## hafnon (hafnium silicate), lanthanum diffusing interstitially, path: the lowest for long-range travel along one line, charge +3
PBEsol results
remark: not checked against measurements
lowest eigenvalue of the saddle-point elastic dipole tensor relative to the orientation-averaged ground state (positive for lattice expansion): -24.0 eV
middle principal value of the elastic dipole difference between the transition state and the orientational average of the ground state, positive for expansion: 10.8 eV
ΔP_max, largest principal elastic dipole of the transition state after subtracting the orientation-averaged ground-state dipole (positive for dilatation of the crystal): 20.0 eV

## fcc copper, migration of the Cr_Cu–V_Cu pair, path: the lowest for long-range travel
PBEsol results
remark: a rival form or path lies close; this method missed its lab check
lowest eigenvalue of the saddle-point elastic dipole tensor relative to the orientation-averaged ground state (positive for lattice expansion): -1.0 eV
middle principal value of the elastic dipole difference between the transition state and the orientational average of the ground state, positive for expansion: 0.0 eV
ΔP_max, largest principal elastic dipole of the transition state after subtracting the orientation-averaged ground-state dipole (positive for dilatation of the crystal): 6.0 eV

## HfO2 [Pca21], Be migration by the interstitial mechanism, path: the lowest for long-range travel along one line, charge +2
r2SCAN results
remark: not checked against measurements
lowest eigenvalue of the saddle-point elastic dipole tensor relative to the orientation-averaged ground state (positive for lattice expansion): -6.5 eV
middle principal value of the elastic dipole difference between the transition state and the orientational average of the ground state, positive for expansion: -0.9 eV
ΔP_max, largest principal elastic dipole of the transition state after subtracting the orientation-averaged ground-state dipole (positive for dilatation of the crystal): 6.1 eV

## cubic gallium arsenide, lanthanum diffusing interstitially, path: the lowest for long-range travel, charge +3
PBEsol results
remark: the same calculation in r2SCAN missed its lab check
lowest eigenvalue of the saddle-point elastic dipole tensor relative to the orientation-averaged ground state (positive for lattice expansion): -4.0 eV
middle principal value of the elastic dipole difference between the transition state and the orientational average of the ground state, positive for expansion: 4.5 eV
ΔP_max, largest principal elastic dipole of the transition state after subtracting the orientation-averaged ground-state dipole (positive for dilatation of the crystal): 4.8 eV

## ordered Hf0.5Zr0.5O2 [Pc, monoclinic], nitrogen diffusing interstitially, an ordered alloy, path: the lowest for long-range travel along one line, charge +3
HSE06 results
remark: a rival form or path lies close; not checked against measurements
lowest eigenvalue of the saddle-point elastic dipole tensor relative to the orientation-averaged ground state (positive for lattice expansion): -12.5 eV
middle principal value of the elastic dipole difference between the transition state and the orientational average of the ground state, positive for expansion: 2.4 eV
ΔP_max, largest principal elastic dipole of the transition state after subtracting the orientation-averaged ground-state dipole (positive for dilatation of the crystal): 12.1 eV

## hcp ruthenium [P63/mmc, hexagonal], migration of the Ga_Ru–V_Ru pair, path: the lowest for long-range travel
PBEsol results
remark: a rival form or path lies close; this method missed its lab check
lowest eigenvalue of the saddle-point elastic dipole tensor relative to the orientation-averaged ground state (positive for lattice expansion): -1.7 eV
middle principal value of the elastic dipole difference between the transition state and the orientational average of the ground state, positive for expansion: 3.6 eV
ΔP_max, largest principal elastic dipole of the transition state after subtracting the orientation-averaged ground-state dipole (positive for dilatation of the crystal): 10.7 eV

## alpha-quartz silica, helium diffusing interstitially, path: the lowest for long-range travel along one line, charge 0
r2SCAN results
remark: a loosely converged saddle; an unconfirmed saddle; not checked against measurements
lowest eigenvalue of the saddle-point elastic dipole tensor relative to the orientation-averaged ground state (positive for lattice expansion): -2.0 eV
middle principal value of the elastic dipole difference between the transition state and the orientational average of the ground state, positive for expansion: -0.5 eV
ΔP_max, largest principal elastic dipole of the transition state after subtracting the orientation-averaged ground-state dipole (positive for dilatation of the crystal): 2.6 eV

## wurtzite ZnO [P63mc], Hf migration by the interstitial mechanism, path: the lowest for long-range travel within one plane, charge +4
HSE06 results
remark: not checked against measurements
lowest eigenvalue of the saddle-point elastic dipole tensor relative to the orientation-averaged ground state (positive for lattice expansion): -4.2 eV
middle principal value of the elastic dipole difference between the transition state and the orientational average of the ground state, positive for expansion: 0.3 eV
ΔP_max, largest principal elastic dipole of the transition state after subtracting the orientation-averaged ground-state dipole (positive for dilatation of the crystal): 6.5 eV

## hexagonal La2O3 [P-3m1], Ti migration by the vacancy mechanism, path: the lowest for long-range travel within one plane, on La's site, paired with a vacancy of La, charge -2
PBEsol results
remark: not checked against measurements
lowest eigenvalue of the saddle-point elastic dipole tensor relative to the orientation-averaged ground state (positive for lattice expansion): 5.3 eV
middle principal value of the elastic dipole difference between the transition state and the orientational average of the ground state, positive for expansion: 8.8 eV
ΔP_max, largest principal elastic dipole of the transition state after subtracting the orientation-averaged ground-state dipole (positive for dilatation of the crystal): 21.6 eV

## calcium fluoride [Fm-3m, cubic], migration of the O_F–V_F pair, path: the lowest for long-range travel, charge 0
r2SCAN results
remark: not checked against measurements
lowest eigenvalue of the saddle-point elastic dipole tensor relative to the orientation-averaged ground state (positive for lattice expansion): -4.6 eV
middle principal value of the elastic dipole difference between the transition state and the orientational average of the ground state, positive for expansion: 0.9 eV
ΔP_max, largest principal elastic dipole of the transition state after subtracting the orientation-averaged ground-state dipole (positive for dilatation of the crystal): 4.7 eV

## wurtzite GaN [P63mc], Ti migration by the interstitial mechanism, path: the lowest for long-range travel within one plane, charge +2
HSE06 results
remark: a change of spin could lower the barrier; the supercell may bias an open shell's anisotropy; not checked against measurements
lowest eigenvalue of the saddle-point elastic dipole tensor relative to the orientation-averaged ground state (positive for lattice expansion): 0.0 eV
middle principal value of the elastic dipole difference between the transition state and the orientational average of the ground state, positive for expansion: 8.4 eV
ΔP_max, largest principal elastic dipole of the transition state after subtracting the orientation-averaged ground-state dipole (positive for dilatation of the crystal): 16.9 eV

## beta-gallium(III) oxide, bromine diffusing interstitially, path: the lowest for long-range travel along one line, charge +1
PBEsol results
remark: not a true saddle in this method; not checked against measurements
lowest eigenvalue of the saddle-point elastic dipole tensor relative to the orientation-averaged ground state (positive for lattice expansion): -9.6 eV
middle principal value of the elastic dipole difference between the transition state and the orientational average of the ground state, positive for expansion: -5.1 eV
ΔP_max, largest principal elastic dipole of the transition state after subtracting the orientation-averaged ground-state dipole (positive for dilatation of the crystal): 2.7 eV

## monoclinic zirconium dioxide, migration of the Sn_Zr–V_Zr pair, path: the lowest for long-range travel along one line, charge -4
PBEsol results
remark: a rival form or path lies close; not checked against measurements
lowest eigenvalue of the saddle-point elastic dipole tensor relative to the orientation-averaged ground state (positive for lattice expansion): -13.1 eV
middle principal value of the elastic dipole difference between the transition state and the orientational average of the ground state, positive for expansion: 0.2 eV
ΔP_max, largest principal elastic dipole of the transition state after subtracting the orientation-averaged ground-state dipole (positive for dilatation of the crystal): 5.2 eV

## diamond (carbon), nitrogen diffusing interstitially, path: the lowest for long-range travel, charge 0
HSE06 results
remark: the same calculation in r2SCAN missed its lab check
lowest eigenvalue of the saddle-point elastic dipole tensor relative to the orientation-averaged ground state (positive for lattice expansion): -17.7 eV
middle principal value of the elastic dipole difference between the transition state and the orientational average of the ground state, positive for expansion: -11.5 eV
ΔP_max, largest principal elastic dipole of the transition state after subtracting the orientation-averaged ground-state dipole (positive for dilatation of the crystal): 29.5 eV

## alpha-Al2O3 [R-3c], Cl migration by the interstitial mechanism, path: the lowest for long-range travel, charge +1
HSE06 results
remark: a rival form or path lies close; not checked against measurements
lowest eigenvalue of the saddle-point elastic dipole tensor relative to the orientation-averaged ground state (positive for lattice expansion): -16.4 eV
middle principal value of the elastic dipole difference between the transition state and the orientational average of the ground state, positive for expansion: -2.9 eV
ΔP_max, largest principal elastic dipole of the transition state after subtracting the orientation-averaged ground-state dipole (positive for dilatation of the crystal): 11.9 eV

## zinc-blende Si0.5Ge0.5 [F-43m, cubic], gallium diffusing interstitially, an ordered alloy, path: the lowest for long-range travel, charge +1
r2SCAN results
remark: not checked against measurements
lowest eigenvalue of the saddle-point elastic dipole tensor relative to the orientation-averaged ground state (positive for lattice expansion): -7.6 eV
middle principal value of the elastic dipole difference between the transition state and the orientational average of the ground state, positive for expansion: 6.8 eV
ΔP_max, largest principal elastic dipole of the transition state after subtracting the orientation-averaged ground-state dipole (positive for dilatation of the crystal): 6.8 eV

## 2H-aluminum nitride, sulfur diffusing interstitially, path: the lowest for long-range travel, charge 0
HSE06 results
remark: not checked against measurements
lowest eigenvalue of the saddle-point elastic dipole tensor relative to the orientation-averaged ground state (positive for lattice expansion): -4.6 eV
middle principal value of the elastic dipole difference between the transition state and the orientational average of the ground state, positive for expansion: -2.5 eV
ΔP_max, largest principal elastic dipole of the transition state after subtracting the orientation-averaged ground-state dipole (positive for dilatation of the crystal): 10.2 eV

## diamond-cubic germanium, palladium diffusing interstitially, path: the lowest for long-range travel, charge 0
r2SCAN results
remark: this method missed its lab check
lowest eigenvalue of the saddle-point elastic dipole tensor relative to the orientation-averaged ground state (positive for lattice expansion): -2.4 eV
middle principal value of the elastic dipole difference between the transition state and the orientational average of the ground state, positive for expansion: -1.2 eV
ΔP_max, largest principal elastic dipole of the transition state after subtracting the orientation-averaged ground-state dipole (positive for dilatation of the crystal): -0.4 eV

## anatase TiO2 [I41/amd], W migration by the vacancy mechanism, path: the lowest for long-range travel along one line, on Ti's site, paired with a vacancy of Ti, charge -2
HSE06 results
remark: not checked against measurements
lowest eigenvalue of the saddle-point elastic dipole tensor relative to the orientation-averaged ground state (positive for lattice expansion): -7.3 eV
middle principal value of the elastic dipole difference between the transition state and the orientational average of the ground state, positive for expansion: -7.3 eV
ΔP_max, largest principal elastic dipole of the transition state after subtracting the orientation-averaged ground-state dipole (positive for dilatation of the crystal): 12.2 eV

## tantalum [Im-3m, cubic], migration of the Mg_Ta–V_Ta pair, path: the lowest for long-range travel
RPBE results
remark: a rival form or path lies close; the same calculation in PBEsol missed its lab check
lowest eigenvalue of the saddle-point elastic dipole tensor relative to the orientation-averaged ground state (positive for lattice expansion): -2.9 eV
middle principal value of the elastic dipole difference between the transition state and the orientational average of the ground state, positive for expansion: 1.6 eV
ΔP_max, largest principal elastic dipole of the transition state after subtracting the orientation-averaged ground-state dipole (positive for dilatation of the crystal): 3.4 eV

## W [Im-3m], Mg migration by the vacancy mechanism, path: the lowest for long-range travel, on W's site, paired with a vacancy of W
RPBE results
remark: the same calculation in PBEsol missed its lab check
lowest eigenvalue of the saddle-point elastic dipole tensor relative to the orientation-averaged ground state (positive for lattice expansion): -3.6 eV
middle principal value of the elastic dipole difference between the transition state and the orientational average of the ground state, positive for expansion: 2.6 eV
ΔP_max, largest principal elastic dipole of the transition state after subtracting the orientation-averaged ground-state dipole (positive for dilatation of the crystal): 5.6 eV

## C54 TiSi2 [Fddd], Pt migration by the vacancy mechanism, path: the lowest for long-range travel along one line, on Ti's site, paired with a vacancy of Ti
RPBE results
remark: a rival form or path lies close; not checked against measurements
lowest eigenvalue of the saddle-point elastic dipole tensor relative to the orientation-averaged ground state (positive for lattice expansion): 0.5 eV
middle principal value of the elastic dipole difference between the transition state and the orientational average of the ground state, positive for expansion: 7.6 eV
ΔP_max, largest principal elastic dipole of the transition state after subtracting the orientation-averaged ground-state dipole (positive for dilatation of the crystal): 16.9 eV

## silicon-I, nickel diffusing interstitially, path: the lowest for long-range travel, charge 0
r2SCAN results
remark: a rival form or path lies close; this method missed its lab check
lowest eigenvalue of the saddle-point elastic dipole tensor relative to the orientation-averaged ground state (positive for lattice expansion): -3.1 eV
middle principal value of the elastic dipole difference between the transition state and the orientational average of the ground state, positive for expansion: -2.3 eV
ΔP_max, largest principal elastic dipole of the transition state after subtracting the orientation-averaged ground-state dipole (positive for dilatation of the crystal): -2.1 eV

## molybdenum [Im-3m, cubic], migration of the In_Mo–V_Mo pair, path: the lowest for long-range travel
RPBE results
remark: the same calculation in PBEsol missed its lab check
lowest eigenvalue of the saddle-point elastic dipole tensor relative to the orientation-averaged ground state (positive for lattice expansion): -2.6 eV
middle principal value of the elastic dipole difference between the transition state and the orientational average of the ground state, positive for expansion: 0.7 eV
ΔP_max, largest principal elastic dipole of the transition state after subtracting the orientation-averaged ground-state dipole (positive for dilatation of the crystal): 4.0 eV